Ga on Mg's site next to N on O's site in MgO in Fm-3m (charge -1, spin 1/2, about C4v symmetry, nucleus: O with 6 Mg at 2.08 to 2.14 Å, 4.91 Å from the atom with the most spin, mean of 4 alike) was studied in DD-PBE0 on HSE06 geometries (remark: this charge is never the stable one), where its isotropic ¹⁷O HFCC equals -4.94 MHz, its uniaxial hyperfine constant b of the oxygen-17 nucleus (A∥ = a + 2b) equals -0.26 MHz, its ¹⁷O quadrupolar coupling constant CQ equals 0.37 MHz and its Voronoi atomic spin population ρ equals 0.002 electrons. Within HSE06, B_N–O_N in h-boron nitride in P6_3/mmc, no. 194 (at the measured lattice, charge 0, spin 1/2, about C1 symmetry, nucleus: N with 3 B at 1.44 to 1.45 Å, 3.25 Å from the atom with the most spin) is found to have a p-projected spin magnetization within the atom's PAW sphere of 0.009 electrons. a germanium vacancy close to the Ge(001)/HfO2 interface (interface 1: upper (001) face of Ge next to HfO2, distance into Ge: 7.5 Å, site coordination: 4 Ge) was studied in TASK (remark: one site in one model; not converged with the cell's size; an unsure charge correction; the same calculation in HSE06 missed its lab check), where its effective U for charge state -3 equals 0.35 eV. The etch step *RuF + *F → RuF2(g) (the Ru is an adatom, and takes F from the terrace) on RuAl(110) surface carrying 1.0 F atoms per nm² on its terrace (cell area 1.00 nm²) was studied in RPBE//r²SCAN+rVV10 (remark: not checked against measurements; its electronic state is in doubt; r2SCAN+rVV10's magnetism here may be an artefact; the product is barely a minimum), where its energy change of the surface reaction up to the adsorbed products, without desorption equals 0.70 eV. Within optB88-vdW on rev-vdW-DF2 geometries, an ordered monolayer of the alkyne C10H18 (R-C≡CH → RCC* + ½ H2, R = octyl) on bare Ta(110) (3.72 molecules per nm², 2 per cell) (remark: not checked against measurements) is found to have a ΔE_rxn per molecule (vs uncoated surface + gas, negative if favourable) of -4.67 eV. Within harmonic transition-state theory on r²SCAN+rVV10//rev-vdW-DF2, the reaction NH* + O* → OH* + N* on Al/Cu-terminated θ-CuAl2(101) (remark: the same calculation in rev-vdW-DF2 missed its lab check on barriers; the surface itself rearranges; a lower minimum than the products' lies just after the saddle) is found to have a log10 of the site-normalized backward rate constant in s⁻¹ at unit coverages, 300 °C of 6.6. Within r²SCAN+rVV10, one HF molecule in a-As2Se3 (deepest energy well in a single cell, centered 3.04 Å from the closest atom of the undisturbed matrix, with a closest contact of 2.23 Å between H and Se) (remark: not checked against measurements; a learned potential made the glass) is found to have a dissolution energy (referenced to the free gas, negative if favorable) of -0.54 eV and a vibrational zero-point contribution to the solution energy E_sol of 0.05 eV. the dissociation of adsorbed Ta(CH3O)5(NH3) to adsorbed Ta(CH3O)5 and NH3 on N-terminated ε-TaN(10-11) was studied in harmonic transition-state theory on optB88-vdW//rev-vdW-DF2 (remark: the same calculation in rev-vdW-DF2 missed its lab check on barriers), where its log10 k_fwd (s⁻¹) at 200 °C equals 12.3, its log10 k_fwd (s⁻¹) at 300 °C equals 12.6, its log10 k_fwd (s⁻¹) at 400 °C equals 12.9 and its log10 of the site-normalized backward rate constant in s⁻¹ at unit coverages, 300 °C equals 0.2. a stack of two α-In2Se3-type In2S3 quintuple layers in the AbBcA BaCcB configuration with their tetrahedrally coordinated sides at the outer surfaces (8 GPa out-of-plane compression, bottom-to-top site notation, anions capitalized) was studied in HSE06 on r²SCAN+rVV10 geometries (remark: not checked against measurements; a layer's own planes slip at some shifts, so it may keep its form only by symmetry), where its atom-averaged electrostatic potential of the upper layer minus that of the lower layer equals -12.6 mV. Within PBEsol, the band of the rock of CH3 bonded to C (mixed with the C-C stretch of CH2 bonded to C and Si; wag of CH2 bonded to C and Si; one mode per cell) at the reacting site after the step O-H* + O-Si(nPr)Cl2* → (O)2Si(nPr)Cl* + HCl (earlier: Si(nPr)Cl3 binds at O-H and loses Cl as HCl) on amorphous SiO2 surface with 4.1 OH groups per nm² (simulation cell of 1.5 nm²) (remark: not checked against measurements; one small patch, and a learned potential made the glass; the product may have lower forms) is found to have an IR intensity per cell with the field normal to the surface of 0.3 km/mol. Pt_Zr in monoclinic zirconium oxide (M_tot = 1 μ_B at q = +1, M_tot = 0 μ_B at q = 0) was studied in HISS (remark: the carrier changes its orbital on the way; the host also self-traps holes; from an extrapolated curve; such barriers missed their lab check, and real ones can be far lower), where its classical h⁺ capture barrier (CCD curve crossing, q_initial = 0) equals 0.01 eV. Within HSE06 on r²SCAN geometries, interstitial B at the C core of the vacancy-type Frank partial dislocation in SiC (silicon carbide) in P6_3mc, no. 186 (4H polytype, b = 1/4[0001], u = ⟨11-20⟩, stacking-fault plane (0001), lowest-energy core model found, linear defect density 1 per 12.3 Å) (remark: not checked against measurements) is found to have a thermodynamically stable defect charge state at the core, midgap Fermi level of 0.00 e, a most stable charge state in the bulk with the Fermi level at mid-gap of 1 e, a +2/0 charge-state transition energy at the dislocation core, referenced to the bulk valence band edge of 1.04 eV, an ε(+3/+2) − E_VBM in the bulk of 1.02 eV, an ε(+2/+1) − E_VBM in the bulk of 1.48 eV and an ε(+1/-1) − E_VBM in the bulk of 2.61 eV. One impact of a neutral 5 eV F atom on silicon (100) (clean p(2×2) buckled-dimer starting surface, added fluorine coverage 13.5 nm⁻²) (along the surface normal, aiming point 0.1 Å from the uppermost Si atom, trajectory missing F 0.8 Å above the top by 1.30 Å and F 0.6 Å above the top by 1.50 Å, 0 K slab, depth d > 0 below the host's highest atom, d < 0 above it) was studied in r²SCAN molecular dynamics (remark: the total energy wasn't well conserved; one trajectory, not a mean), where its E_kin of the projectile at 1.2 fs equals 5.34 eV, its E_kin of the projectile at 9.8 fs equals 5.34 eV, its E_kin of the projectile at 18.3 fs equals 4.83 eV, its E_kin of the projectile at 28.9 fs equals 1.55 eV, its E_kin of the projectile at 30.4 fs equals 1.29 eV and its E_kin of the projectile at 41.3 fs equals 2.52 eV. The etch step (*N)2(*NH)GaF → the surface without it + GaF(g) (GaF leaving; once the site has reacted with 1 HF) on clean GaN(10-10) surface (in-plane cell area of 0.99 nm²) was studied in r²SCAN+rVV10 (remark: it's only for a move to another site; the saddle may be that of another motion), where its zero-point energy change from initial to transition state equals -0.07 eV. A C atom (in C6H15O3Ti; bonded to 3 H and C; one of 4 alike) of the adsorbed product of the step O-Ti(OiPr)3* + H2O → O-Ti(OH)(OiPr)2* + iPrOH (earlier: Ti(OiPr)4 binds at O-H and loses OiPr as iPrOH) on amorphous InGaZnO4 with a surface OH density of 6.9 nm⁻² (surface coverage 0.86 nm⁻²) was studied in HSE06 ΔSCF on r²SCAN+rVV10 geometries (remark: not checked against measurements; one small patch, and a learned potential made the glass; the surface is metastable, as it has a lower form; the product may have lower forms), where its core-level C 1s binding-energy shift (relative to C bonded to 3 H and C in gaseous Ti(OiPr)4) equals -0.32 eV. MoO2Cl2(ads) → MoOCl2(ads) + O(ads) on Si-terminated Mo3Si(110), CH3-precovered at 7.4 nm⁻² (A = 1.35 nm²) was studied in harmonic transition-state theory on rev-vdW-DF2 (remark: this method missed its lab check on clean surfaces' barriers; the layer has a lower arrangement that the search missed; the barrier may be far too high, as the path may not begin at the reactant's lowest pose; the layer rearranges into a higher form than its reference, and a lower one may exist; the barrier may be far too high, as the top wasn't joined to the reactant; no saddle, as the path falls straight to the products; may be too fast, as any rise to the separated fragments isn't counted), where its common logarithm of the reaction probability per surface collision from the gas phase at 300 °C, layer blocking not included equals -2.0. the reaction Rh(MeCp)(chd)* → Rh(MeCp)* + chd* on Rh(211) precovered with 11.2 H per nm² (1.78 nm² cell, chd: 1,3-cyclohexadiene) was studied in harmonic transition-state theory on rev-vdW-DF2 (remark: this method missed its lab check on clean surfaces' barriers; an adsorbate's ring lies on the surface, and has nearly left its metal; DFT didn't follow the whole path; an earlier saddle may be higher; may be too fast, as any rise to the separated fragments isn't counted), where its log10 k_fwd (s⁻¹) at 200 °C equals 4.0, its log10 k_fwd (s⁻¹) at 300 °C equals 5.5 and its log10 k_fwd (s⁻¹) at 400 °C equals 6.5. Within HSE06 ΔSCF on r²SCAN+rVV10 geometries, a Cl atom (bonded to Hf of the surface) of intact adsorbed SiH3Cl on (-111)-oriented monoclinic HfO2 after surface hydroxylation (2.3 × 10¹⁴ terminal and 2.3 × 10¹⁴ bridging OH groups/cm²) (surface coverage 0.76 nm⁻²) (remark: not checked against measurements; partly dissociated, with a bond stretched by over 18%; at best metastable, as a reacted form is lower) is found to have a Cl 2p3/2 core-electron binding energy shift (ΔCEBE) relative to Cl bound to Si in an isolated SiH3Cl molecule of -2.85 eV. Si2Cl6(ads) → SiCl2SiCl3(ads) + Cl(ads) on TiSi2(111) (C54 phase, Si termination, Br precoverage 8.8 nm⁻²) (A = 1.36 nm²) was studied in harmonic transition-state theory on optB88-vdW//rev-vdW-DF2 (remark: the same calculation in rev-vdW-DF2 missed its lab check on clean surfaces' barriers; the layer has a lower arrangement that the search missed; the barrier may be too high, as the path starts above the reactants' lowest state; the surface itself rearranges; counts from the reactant's rearranged layer; the top may be too high, as its layer is in a higher form than the reactant's; the search may have missed a lower arrangement of the layer; may include a further rebuilding of the surface; the layer is metastable; the barrier may be too low, as DFT didn't follow the whole path; may be too fast, as any rise to the separated fragments isn't counted), where its common logarithm of the reaction probability per surface collision from the gas phase at 300 °C, layer blocking not included equals -26.8. Within HSE06-D3(BJ)//r²SCAN+rVV10, the etch step (*Ge)(*Si)(*SiH)GeF + HF(g) + H2O(g) → (*Ge)(*SiH)GeF2 + *SiH + H2O(g) (HF breaking the Ge-Si back bond, with H2O as the proton's relay) on Si0.5Ge0.5(100)-(2×1), with one H on each dimer atom (at the Ge that starts bonded to F at 1.77, Si at 2.40, Si at 2.47 and Ge at 2.44 Å, whose 2.40 Å bond breaks, 1.22 nm² cell) (remark: r2SCAN+rVV10 missed its lab check on barriers; one random arrangement of the alloy) is found to have an E(TS) − E(adsorbed reactants) of 1.96 eV, a saddle-point energy relative to the separated-reactant asymptote of 0.99 eV and a backward activation energy Ea,b (adsorbed products as reference) of 1.33 eV. Within PBEsol on rescaled r²SCAN geometries, the bound I–vacancy pair, with the vacancy on the Al site, in IrAl in Pm-3m, no. 221 (I coordination: 8 Ir + 6 Al, vacancy E_f included, I ref.: HI with H2 evolved, Al ref.: pure element) (remark: not checked against measurements; the real crystal is probably full of vacancies, unlike this ideal one) is found to have a solution energy E_sol excluding zero-point energy of 7.33 eV and an energy of solution corrected for zero-point vibrations using r2SCAN frequencies of 7.35 eV. Cl on S's site next to N on S's site in 2H-MoS2 in P63/mmc (2H polytype, at the measured lattice, charge -1, Cs symmetry, local vibrational mode: the 2nd highest of 4) was studied in r²SCAN, where its mode kinetic energy fraction on the defect N equals 0.92, its kinetic energy fraction of the mode localized on the larger contributor of the 2 Mo neighbors at 2.00 Å from the defect N equals 0.03, its lower of the kinetic energy distribution (KED) fractions for the 2 molybdenum atoms 2.00 Å from the defect's nitrogen equals 0.02 and its angle of the mode eigenvector to the crystallographic c axis at the defect's nitrogen atom equals 88 degrees. vacant O site near the boundary between non-crystalline La2O3 and non-crystalline SiO2 (a-La2O3 side, 0.5 Å from interface 1, local coordination 2 La + 1 Si) was studied in HSE06 (remark: one site in one model; shallow levels aren't counted; a nearby site is lower; a lower state of another sort isn't counted; a lower structure may be missing), where its q(EF = E_VBM), a-La2O3 equals 2 e and its most stable charge state when EF lies at the CBM of a-La2O3 equals 0.00 e. Within CCSD(T)//ωB97X-D3(BJ), the gas-phase dissociative ionization e⁻ + InMe2Ph → InMePh + CH3⁺ + 2 e⁻ (remark: not checked against measurements) is found to have a thermodynamic threshold energy at 0 K of 12.56 eV. amorphous Ta54Si36N10 (melt-quenched) was studied in PBEsol (remark: a learned potential made the glass), where its minimum N–N interatomic distance equals 2.44 angstrom, its minimum N–Si pair distance r_min equals 1.82 angstrom, its minimum N–Ta pair distance r_min equals 2.00 angstrom, its minimum Si–Si interatomic distance equals 2.27 angstrom, its minimum Si–Ta pair distance r_min equals 2.41 angstrom and its minimum Ta–Ta interatomic distance equals 2.64 angstrom. Within r²SCAN+rVV10, the reaction Al-O + H2S → Al-SH + H-O of one molecule with one Al-O bond in amorphous LaAlO3 (at one 1.76 Å bond picked as typical, with the attacked Al bonded to 4 O, and the leaving O to 2 Al and 1 La at angles of 120° and 134° to the bond, before the molecule comes) (remark: a learned potential made the glass) is found to have a QTAIM charge of the attacked Al center of 2.46 e and a Bader charge of the leaving oxygen of -1.63 e. Within r²SCAN+rVV10//rev-vdW-DF2, the reaction H2* + Br* → HBr* + H* on Al-terminated D023-ZrAl3(110) (remark: the same calculation in rev-vdW-DF2 missed its lab check; the saddle has no imaginary mode on a rigid slab) is found to have a ΔE‡ from the separately adsorbed reactants of 1.61 eV. Within r²SCAN, a free-standing 1.17 nm thick (110) film of Nb in Im-3m (5 atomic layers, with 6.4 O atoms/nm² adsorbed in an ordered layer on the top face) is found to have an electronic density of states D(EF) per atom of the conducting material of 1.26 states/(eV atom). Within ωB97M-V/SMD//B3LYP-D4 with 12 explicit outer waters and a learned potential's vibrations, the aqueous conversion of [Ca(C2H7O7P2)(H2O)5]⁺ (capped trigonal prismatic, singlet, ligand bound by 2 phosphoryl O, protonated at alcohol O and phosphoryl O ×3) to [Ca(C2H7O7P2)(H2O)7]⁺ (square antiprismatic, singlet, ligand bound by 1 phosphoryl O, protonated at alcohol O and phosphoryl O ×3) (balanced by liquid water; ligand, in any protonation state: 1-hydroxyethane-1,1-diphosphonate) (remark: not checked against measurements; unsure by about 10 kJ/mol) is found to have a ΔG° at 25 °C of 8.0 kJ mol⁻¹. The etch reaction TiO2(s) + 4 Htfac(g) → Ti(tfac)4(g) + 2 H2O(g) (tfac = trifluoroacetylacetonate) of bulk TiO2 in P42/mnm was studied in rev-vdW-DF2//r²SCAN+rVV10 (remark: only r2SCAN+rVV10 has a lab check's verdict), where its ΔE_overall per atom removed equals 0.46 eV. the second transition state for cleavage of the Al–O bond in the Al2O3 cluster model AlCl2(H2O)-OAl(OH)2(H2O) by HF2⁻ in water (3 further explicit waters, etchant at 1 mol/L, a path on which the metal first binds the new group; at this point: Al-F forms and H transfer) was studied in ωB97M-V/SMD//B3LYP-D4, where its Wiberg bond index of the Al–O bond to the leaving group equals 0.39, its central Al atomic charge (IAO) equals 1.25 e, its IAO partial charge of the leaving oxygen atom equals -0.89 e and its Wiberg bond order of the Al–F bond being formed equals 0.09. a bilayer of GaSe-type In2SSe (S-In-In-Se from the bottom) in AbbA AbbA stacking (stacking notation starts at the bottom, capitals mark anions) was studied in rev-vdW-DF2 (remark: not checked against measurements; sensitive to the choice of valence shells), where its E_rel (reference: AbbA BccB stacking) equals 88.23 meV per unit cell and its vdW gap d_vdW (atomic plane to atomic plane) equals 3.721 angstrom.